DFT results

| compound | method | Rh-C bond length in the transition state (breaking bond) [Å] | magnitude of the imaginary vibrational wavenumber at the saddle point, slab kept rigid [1/cm] | net adsorbate charge at the transition state from Bader analysis [e] | E_ZPE(TS) − E_ZPE(IS) [eV] |
|---|---|---|---|---|---|
| decomposition of adsorbed Rh(C₂H₄)F₅ to adsorbed RhF₅ and adsorbed C₂H₄ on the Rh(111) surface | rev-vdW-DF2 | 3.01 | 126 | -1.09 | -0.11 |